DFT results

* Nd[B(OH)4](SO4)·2H2O (P21/m): HSE06 (remark: 4f levels left out) calculated smallest valence-to-conduction band separation at the same k-point 7.54 eV